Cd3HgS2Se2 (Pmm2), -0.75% biaxial strain in the (100) plane by PBEsol → first-shell Hg bond distance (max.) 2.642 Å, lattice strain perpendicular to the (100) planes 0.779 %
ordered Cd0.5Hg0.5S0.25Te0.75 (No. 6), +1.2% (100) biaxial strain by PBEsol → first-shell Hg bond distance (max.) 2.855 Å, lattice strain perpendicular to the (100) planes -1.757 %
Hg6Si2O7 (C2/m), +2% biaxial strain in the (010) plane by PBEsol → first-shell Hg bond distance (max.) 2.199 Å, lattice strain perpendicular to the (010) planes -3.760 %
CdHgPCl (No. 25), -1.2% (010) biaxial strain by PBE → first-shell Hg bond distance (max.) 2.443 Å, lattice strain perpendicular to the (010) planes 0.424 %
CsYHgSe3 (Cmcm), +2% biaxial strain in the (001) plane by r2SCAN → first-shell Hg bond distance (max.) 2.773 Å, lattice strain perpendicular to the (001) planes -0.541 %
ordered Mg0.25Cd0.5Hg0.25Te (No. 6), -0.75% strain applied along the [010] axis by PBEsol → first-shell Hg bond distance (max.) 2.826 Å, mean lateral strain ε_lat 0.260 %
Hg4Cr2As3I3 (Pm), -0.75% biaxial strain in the (100) plane by PBEsol → first-shell Hg bond distance (max.) 3.333 Å, lattice strain perpendicular to the (100) planes 0.929 %
BaHg2Si2Se7 (No. 7), +2% (001) biaxial strain by PBEsol → first-shell Hg bond distance (max.) 2.686 Å, lattice strain perpendicular to the (001) planes -1.774 %